Calculated properties

melt-quenched amorphous InGaZnO4 (quench rate 270 K/ps), In atom (with a share of the trapped electrons; neighbours O at 2.14, 2.28, 2.29, 2.37 and 2.50 Å; nearest metal Zn at 2.75 Å; 2.65 Å from the defect) at interstitial H (charge -1; as a hydroxyl; nearest metals Zn at 2.4 Å, Ga at 2.4 Å, Ga at 2.5 Å, In at 2.7 Å and Zn at 2.7 Å)
functional: HSE06 on r²SCAN geometries
remark: such values missed their lab check, which had only other elements; a learned potential made the glass; the structure isn't a minimum in HSE06; it may ionize in a larger cell; metals trap two of the electrons, and in HSE06 such forms are almost never as stable as charge +1
¹¹⁵In nuclear quadrupole coupling constant (C_Q): -317 MHz
ηQ: 0.56